Computed values

* adsorbate-free Pt(111), reaction SiCl4 → SiCl3* + Cl* (dissociative adsorption), surface supercell of 1.07 nm²: transition-state theory on RPBE//r²SCAN+rVV10 (remark: r2SCAN+rVV10 missed its lab check on barriers; its electronic state is in doubt) log10 of the rate in s⁻¹ per unoccupied site for gas-phase reactant at 1 Torr crossing the barrier at 300 °C -9.7, log10 of the rate in s⁻¹ per unoccupied site for gas-phase reactant at 1 Torr crossing the barrier at 400 °C -8.0
* monoclinic hafnia in P21/c, #14, H_i–Sn_Hf pair, M_tot = 0 μ_B at q = +1, M_tot = 1 μ_B at q = 0: DFT-HSE06 (remark: one charge is never the lowest (negative U)) configuration-coordinate difference ΔQ between the q = +1 and q = 0 equilibrium geometries 2.06 amu^½ Å, max. atomic displacement, +1/0 0.17 Å
* trimolybdenum silicide in Pm-3n, #223, Fe_Si defect, Δμ_i ≤ 0 and vacancy E_f ≥ 0 as the only bounds on the rich limits, no limits from other compounds: PBEsol on r²SCAN geometries (remark: not checked against measurements) heat of solution of bulk iron at the Mo-rich limit 0.28 eV, heat of solution of bulk iron at the Si-rich limit 1.76 eV
* α-aluminum oxide in R-3c, #167, N_O–Cl_O pair, charge +1, spin 1/2, about C1 symmetry, nucleus: O with 4 Al at 1.86 to 2.00 Å, 2.64 Å from the atom with the most spin: PBEsol on HSE06 geometries isotropic hyperfine parameter a for ¹⁷O -11.6 MHz, uniaxial hyperfine constant b of the oxygen-17 nucleus (A∥ = a + 2b) -8.40 MHz, electric quadrupole interaction constant eQV_zz/h of O-17 2.12 MHz, Voronoi spin population of the atom 0.051 electrons
* alpha-quartz silicon dioxide, Ga_Si–As_Si pair, lowest-energy configuration for each charge state: DFT-r2SCAN (remark: the pair may not be bound; not checked against measurements) relaxation volume at charge -2, Fermi level at the top of the valence band 24.7 Å3, relaxation volume in charge state -2 with the Fermi level at the conduction band minimum -5.1 Å3, gradient of formation energy against tensile biaxial strain, (001) plane, charge -2, p-type limit (E_F at VBM) -67 meV/%, dE_f/dε for uniaxial stress ∥ [100] (ε > 0 in tension, q = -2, E_F = E_VBM, min. over orientations) -46 meV/%, max. dE_f/dε over orientations (uniaxial stress ∥ [100], tensile ε > 0, q = -2, E_F = E_VBM) -6 meV/%
* β-Si3N4(0001) surface with 6.0 NH2 and 6.0 NH groups per nm², surface N atom (bonded to 2 H and Si, and to Fe of the adsorbate; donating an H bond to N; level with the adsorbate-free surface's top heavy atom) beside the adsorbed product of the step Fe(CO)5 → Fe(CO)4* + CO, areal coverage of 0.67 per square nanometer: r²SCAN on r²SCAN+rVV10 geometries (remark: the product may have lower forms; less sure, as electrons probably drifted into a level that the hole pulls down) atoms-in-molecules (AIM) charge on N with the core vacancy present and its charge counted -1.43 e
* non-crystalline In-Ga oxide of metal composition In:Ga = 1:5, O atom (bonded to 2 Ga; to 1 In and 2 Ga without the defect; 3.63 Å from the defect) at interstitial H (charge -1; as a hydroxyl; nearest metals Ga at 2.5 Å, Ga at 2.6 Å, Ga at 2.8 Å, Ga at 3.0 Å and Ga at 3.2 Å): DFT-r2SCAN (remark: such values missed their lab check; a learned potential made the glass; metals trap two of the electrons, and in HSE06 such forms are almost never as stable as charge +1; includes a lasting rearrangement of the glass; the sign means little, as η is near 1) ¹⁷O quadrupole coupling constant (C_Q) -4.29 MHz, η_Q 0.95
* nickel monosilicide in Pnma, #62, S randomly substituted for Si, Si-site fraction 6%, overall site fraction 3.1/100: LDA on PBEsol geometries g(E_F), electronic density of states per atom at the Fermi level 0.32 states/(eV atom)
* the aqueous cleavage of the Si-Si bond of SiHF2-SiH3 (a cluster model of silicon) by acid hydrolysis with H3O⁺, 3 further explicit waters, etchant at 1 mol/L, associative path: r²SCAN-D4/SMD//B3LYP-D4 (remark: this method missed its lab check; the change with temperature is unreliable; probably too high, as the hydronium must stay beside the bond) log10 of the pseudo-first-order Eyring rate constant per bond in s⁻¹ at 80 °C and 1 mol/L etchant -9.5, log10 of the pseudo-first-order Eyring rate constant per bond in s⁻¹ at 160 °C and 1 mol/L etchant -7.3
* non-crystalline Ga-Zn oxide of metal composition Ga:Zn = 1:1, O atom (neighbours Ga at 1.84 Å (which has 4 O), Zn at 1.90 Å (4 O), Zn at 1.96 Å (4 O)), undefected host, quenched structure no. 5, broadening width 1 eV, energies corrected to reproduce the experimental peak in ZnO: r²SCAN with half a core hole (remark: not checked against measurements; a learned potential made the glass) oxygen K-edge photoabsorption cross section at peak 1 of 3 1.15 Mb, cross section at the 2nd of 3 maxima in the O K-edge NEXAFS 1.28 Mb, O K-edge XANES intensity at the top of peak 3 of 3 (as a cross section) 0.51 Mb
* non-crystalline Ga-Zn oxide of metal composition Ga:Zn = 1:5, Zn atom (bonded to 4 O; 3.66 Å from the defect) at an O vacancy holding two H (charge +2; as one H on metal and a hydroxyl; the missing O was bonded to 4 Zn; nearest metals Zn at 1.9 Å, Zn at 2.0 Å, Zn at 2.4 Å, Zn at 2.7 Å and Zn at 3.5 Å): LAK on r²SCAN geometries (remark: such values missed their lab check; a learned potential made the glass; the sign means little, as η is near 1) ⁶⁷Zn quadrupole coupling C_Q (eQV_zz/h) 26.5 MHz
* Ir(C2H4)2(2,4-pentanedionate) adsorbed on Ir(211) with a precoverage of 7.7 CO per nm², 1.82 nm² cell, acac: acetylacetonate: r²SCAN+rVV10//rev-vdW-DF2 (remark: the same calculation in rev-vdW-DF2 missed its lab check on clean surfaces) E_ad (negative = bound) -1.51 eV
* adsorbate-free Mo(110), Br atom (bonded to 3 Mo of the surface) of adsorbed atomic Br, areal coverage of 0.89 per square nanometer: RPBE ΔSCF on r²SCAN+rVV10 geometries (remark: not checked against measurements) BE(Br 3d5/2) + Φ(adsorbate-free surface) − BE(Br 3d5/2, Br bonded to H in HBr gas) -3.17 eV
* anatase titania, Ni_Ti defect, -1 charge state, electron spin 1/2, approximately tetragonal (D_2d) center: DFT-HSE06 total spin population on the Ni atoms 0.93 electrons, total spin population on the O atoms 0.02 electrons, total spin population on the Ti atoms 0.06 electrons
* gaseous La(vinyl)3, name: trivinyllanthanum: ωB97M-V//ωB97X-D3(BJ) (remark: not checked against measurements) vertical ionization potential 8.45 eV, AIE (cation rearranges) 4.70 eV, electron affinity (vertical) 0.17 eV, adiabatic electron affinity (EA_a) 0.31 eV, first VDE of the corresponding monoanion 0.45 eV
* non-crystalline In-Ga oxide of metal composition In:Ga = 2:1, In atom (bonded to 6 O; 2.71 Å from the defect) at interstitial H (charge -1; as a hydroxyl; nearest metals Ga at 2.4 Å, In at 2.5 Å, In at 2.7 Å, In at 2.7 Å and In at 2.8 Å): HSE06 on r²SCAN geometries (remark: such values missed their lab check, which had only other elements; a learned potential made the glass; metals trap two of the electrons, and in HSE06 such forms are almost never as stable as charge +1) ¹¹⁵In quadrupolar coupling constant C_Q -112 MHz